Li2TaNbO6 (space group R3), +2.4% biaxial strain in the (0001) plane, other dimensions held
functional: PET-OMAD-S (machine-learned potential)
strain energy: 9.125 meV atom⁻¹
half-trace of the in-plane stress tensor (compression negative): 5.341 GPa